formula; symmetry; theory; remark; result
Sc4IrPd3; P4/mmm; PBEsol; doubtful; N(E) within ~0.2 eV of EF 0.566 states/eV per atom
SrB₂Se₄; Cccm, No. 66; HSE06; -; theoretical band-gap energy 2.59 eV